Within HSE06-D3(BJ)//r²SCAN+rVV10, the reaction NH2* + H* → NH3(g) (recombinative desorption) at two neighbouring top atoms (Ga-NH2 and Ga-H) on (0001) surface of Al₀.₂₅Ga₀.₇₅N, hydrogen-terminated away from the reaction site (3/4 ML H, 1.04 nm² supercell) (remark: r2SCAN+rVV10 missed its lab check on barriers; one random arrangement of the alloy; the surface rearranged as it relaxed) is found to have an activation energy of 1.67 eV, a barrier for the back reaction of the adsorbed products of 0.56 eV and an overall activation energy, largest rise from any state to a later one, with desorption included of 2.99 eV.
Within HSE06-D3(BJ)//r²SCAN+rVV10, the reaction Mo(NtBu)2(NMe2)2 → Mo(NtBu)2(NMe2)* + NMe2* (with further changes of bonds; Mo(NtBu)2(NMe2)2 = bis(tert-butylimido)bis(dimethylamido)molybdenum) on Cu2O(100) with 5.6 bridging OH per nm² (a model of copper's native oxide) (1.43 nm² cell) (remark: r2SCAN+rVV10 missed its lab check on barriers; a lower path may exist) is found to have an Ea from the adsorbed state of 1.00 eV and a ΔE‡ relative to the separated reactants of -0.45 eV.
The etch step (*Si)SiBr3 → *SiBr + SiBr2(g) (SiBr2 leaving) on Si(111), with one H on each top Si atom (1.15 nm² cell) was studied in ωB97M-V//r²SCAN+rVV10 with a CCSD(T) cluster correction (remark: r2SCAN+rVV10 missed its lab check on barriers), where its activation energy equals 1.87 eV, its ETS − E_products(ads) equals 0.41 eV and its overall energy barrier, desorption included (largest energy rise from any state to any later state) equals 1.87 eV.
Within RPBE//r²SCAN+rVV10, the reaction H* + H* → H2(g) (recombinative desorption) at neighbouring atoms of two dimers in one row (Si-H and Si-H) on otherwise adsorbate-free Ge(001)-(2×1) capped by one monolayer of Si (surface supercell of 2.56 nm²) (remark: r2SCAN+rVV10 missed its lab check on barriers; a bare dimer is flat rather than buckled in some state; a state with two lone dangling bonds may have a lower, spin-polarized form) is found to have an activation energy of 2.04 eV and a barrier for the back reaction of the adsorbed products of 0.24 eV.
Within ωB97M-V//r²SCAN+rVV10 with a CCSD(T) cluster correction, the reaction N-H* + SiMe3(NMe2) → N-SiMe3* + HNMe2 (first ligand exchange) on NH₂/NH-terminated β-Si₃N₄(10-10) (4.5 NH₂ nm⁻², 4.5 NH nm⁻²) (surface supercell of 1.32 nm²) (remark: r2SCAN+rVV10 missed its lab check on barriers) is found to have an activation barrier from the adsorbed state of 1.85 eV, a ΔETS with reactants at infinite separation as reference of 1.06 eV, a barrier for the back reaction of the adsorbed products of 1.67 eV and an overall activation energy, largest rise from any state to a later one, with desorption included of 1.85 eV.
Within RPBE//r²SCAN+rVV10, the etch step CH2F2(g) → CH2F (on 1 N) + F (on 1 Ga) (CH2F2 breaking its C-F bond) on bare (10-10) surface of GaN (in-plane cell area of 0.99 nm²) (remark: not checked against measurements) is found to have an energy barrier from the adsorbed reactants to the transition state of 1.23 eV, a saddle-point energy relative to the separated-reactant asymptote of 1.27 eV, a reverse barrier of 3.06 eV and an overall activation barrier ΔE‡ (largest uphill difference between any state and a subsequent one) of 1.27 eV.
The reaction HCOOH → CHO2* + H* (by C-H scission) on bare Ru(0001) (1.01 nm² cell) was studied in optB88-vdW//r²SCAN+rVV10 (remark: r2SCAN+rVV10 missed its lab check on barriers; a lower path may exist; the saddle may be that of another motion), where its Ea from the adsorbed state equals 0.38 eV and its ΔE‡ relative to the separated reactants equals -0.46 eV.
Within rev-vdW-DF2//r²SCAN+rVV10, the reaction [C4H12NSi]* + Mo(PhEt)2 → [C4H12NSi]Mo(PhEt)* + PhEt (Mo(PhEt)2 = bis(ethylbenzene)molybdenum) at a full inhibitor layer of bis(dimethylamino)dimethylsilane (bound by SiMe2(NMe2)2 + H* → SiC4H12N* + C2H7N; 1.8 per nm²), less one molecule per cell, on amorphous Al₂O₃ with 7.2 OH/nm² (supercell area of 1.11 nm²) (remark: not checked against measurements; crowded by its periodic images; from a constrained structure, not a true saddle; one patch of a glass that a learned potential made; the slab has a lower form) is found to have an Ea from the adsorbed state of 3.01 eV.
Within rev-vdW-DF2//r²SCAN+rVV10, the reaction Mo(CO)5* + H2 → Mo(CO)5(H2) (which leaves the surface) on TiN(111), with a full layer of O in the places of the next N, and H on one O in three, carrying the product of Mo(CO)6 → Mo(CO)5* + CO (supercell area of 0.93 nm²) (remark: not checked against measurements; the precursor's own reaction is doubtful) is found to have an Ea from the adsorbed state of 0.81 eV, a ΔE‡ relative to the separated reactants of 0.70 eV and a final-state energy with products adsorbed, relative to reactants at infinite separation of 0.08 eV.
The reaction Ga (adatom) + Si (top layer) → Ga (top layer) + Si (adatom) (an adatom's exchange into the top layer) on clean Si(001)-2×1, strained by −3.0% in its plane (2.22 nm² cell) was studied in HSE06-D3(BJ)//r²SCAN+rVV10 (remark: not checked against measurements; a bare dimer is flat rather than buckled in some state; a structure isn't fully relaxed), where its activation energy equals 1.24 eV and its reverse barrier equals 0.50 eV.
Within r²SCAN+rVV10, the reaction aniline → C6H6N* + H* (by C-H scission) on bare W(110) surface (supercell area of 1.13 nm²) (remark: this method missed its lab check on barriers) is found to have an Ea from the adsorbed state of 0.93 eV and a ΔE‡ relative to the separated reactants of -2.75 eV.
Within ωB97M-V//r²SCAN+rVV10, the reaction O-H* + MoO2Cl2 → O-MoO2Cl* + HCl on hydroxylated monoclinic HfO2(-111), with 2.3 terminal OH and 2.3 bridging OH per nm² (1.31 nm² cell) (remark: r2SCAN+rVV10 missed its lab check on barriers; a lower path may exist) is found to have an Ea from the adsorbed state of 0.68 eV and a ΔE‡ relative to the separated reactants of -1.73 eV.